BaAlC3 (barium aluminum carbide) (P6/mmm) by r2SCAN+rVV10 -> enthalpy of formation -0.20 eV/atom
BaGe2Ni2O8 (P-1) by r2SCAN+U -> enthalpy of formation -1.76 eV/atom